Computed values

cubic ZrAgZn$_{2}$ (Fm-3m) was studied in PET-OMat-S (machine-learned potential), where its bulk modulus B equals 102 GPa.

monoclinic AgRhSi$_{2}$ (P2$_{1}$/m) was studied in DFT (PBEsol), where its bulk modulus B equals 125 GPa.

Within DFT (PBEsol), hexagonal Ag$_{2}$Pb$_{3}$ (P6$_{3}$/mmc) is found to have a bulk modulus B of 58 GPa.

PdPt2PTe (P21/m) was studied in PET-OMat-S (machine-learned potential), where its bulk modulus B equals 107 GPa.

orthorhombic FeRuNaP₂ (F222) (F222 order) was studied in PET-OMat-S (machine-learned potential), where its bulk modulus B equals 88 GPa.

Within GFN1-xTB (tight binding), Pt16ZrBi (C2/m) is found to have a bulk modulus B of 166 GPa.

IrPd3 (Pm-3m) was studied in DFT (r2SCAN), where its bulk modulus B equals 232 GPa.

Within DFT (r2SCAN), tetragonal Fe$_{2}$Ni$_{9}$Pb (P4/mmm) is found to have a bulk modulus B of 188 GPa.

Within hybrid DFT (HSE06), rhombohedral CaNiBr$_{6}$ (R-3) is found to have a bulk modulus B of 23 GPa.

monoclinic Sc$_{3}$GaSb$_{4}$Se$_{4}$Te$_{8}$ (Pm) was studied in PET-OMAD-S+D3(BJ) (machine-learned potential), where its bulk modulus B equals 47 GPa.

Within EAM (force field), tetragonal Zr$_{4}$FeNi (I422) (remark: doubtful: it relaxed to a cell whose proportions differ from the given one's by over 8%) is found to have a bulk modulus B of 125 GPa.

Within DFT (r2SCAN), cubic Ir$_{3}$Ge (Pm-3m) is found to have a bulk modulus B of 300 GPa.